DFT results

| formula | symmetry | method | strongest infrared line [cm-1] | strongest infrared line's intensity [km/mol] | total infrared intensity [km/mol] | highest polar longitudinal frequency [cm-1] |
|---|---|---|---|---|---|---|
| BaCaVO(PO4)2 | P21/c | r2SCAN+U and HSE06 | 932 | 1110 | 10052 | 1195 |
| K2Co(H2P2O7)2·2H2O | P-1 | r2SCAN+U and HSE06 | 2615 | 7986 | 35466 | 3452 |